Calculated properties

## tetragonal stannic fluoride (#139), sheet, 4 layers thick
LDA results
cleavage energy: 0.52 J m-2

## tetragonal Ge2 Ir1 Ni1 Pd2 (#115), (0 0 1) surface, t_film = 6.4 Å
PBE results
mean NN distance: 2.572 Å
slab thickness between the outermost nuclei: 4.314 Å
minimum interatomic distance: 2.519 Å

## trigonal Cd5 Hg1 Se5 Te1 (#156), Ag substituting for Cd (Ag_Cd) (site 4 of 5), site fraction 1/15
PBEsol results
cell parameter a: 4.329 Å
length of lattice vector c: 21.39 Å
average nearest-neighbor distance at the 4-coordinate dopant site: 2.601 Å
atomic volume change ΔΩ/Ω_0: -0.736 %

## Hf1 S4 Se2 Sn1 Zr1, sheet
optB88-vdW results
remark: doubtful
valence band maximum below the vacuum level: 6.28 eV

## SnGe (R-3m), neutral O interstitial, 28-atom cell, Sn-rich
revPBE results
remark: doubtful: it includes the strain energy of another functional's geometry
formation energy E_f: -0.96 eV

## AlB2-type titanium diboride
PBE results
N(E) within ~0.4 eV of E_F: 0.130 states/eV per atom

## tantalum iridium tetratelluride, Nb substituting for Ta (Nb_Ta) in a sheet, 25% Nb-doped
HSE06 results
computed gap between the highest occupied and lowest unoccupied levels: 0.147 eV

## NaCl-type tin monoarsenide, (0 0 1) surface, t_film = 14.3 Å
PBEsol results
remark: doubtful
surface energy per unit area: 0.48 J m-2